First-principles data

AlMe2Cl adsorbed on bare GaAs(110), coverage 0.74 per nm², intact by r2SCAN+rVV10 -> closest bonding distance of adsorbate Al to surface As 2.55 Å, closest bonding distance of adsorbate Cl to surface Ga 2.45 Å, maximum change in Al–Cl bond length upon adsorption 0.174 Å, maximum change in Al–C bond length upon adsorption 0.032 Å